Computed values

* Sm2Bi4O9 (space group P2/m): r2SCAN (remark: 4f moments left out) magnetic moment per atom 0.00 μ_B/atom
* Ca(PF6)Cl (space group P-1): r2SCAN magnetic moment per atom 0.00 μ_B/atom
* Ga3AlSbAs3 (space group P6_3mc): r2SCAN+rVV10 magnetic moment per atom 0.00 μ_B/atom
* sodium barium lead sulfide Na2BaPbS4 (space group I-42m): r2SCAN+rVV10 magnetic moment per atom 0.00 μ_B/atom
* barium tantalum nitride BaTaN2 (space group P4/nmm): PBE magnetic moment per atom 0.00 μ_B/atom
* nickel zirconium sulfide NiZrS2 (space group P3m1): r2SCAN magnetic moment per atom 0.00 μ_B/atom
* cubic vanadium carbide: r2SCAN magnetic moment per atom 0.00 μ_B/atom
* potassium copper sulfide K3Cu8S6 (space group C2/m): r2SCAN magnetic moment per atom 0.00 μ_B/atom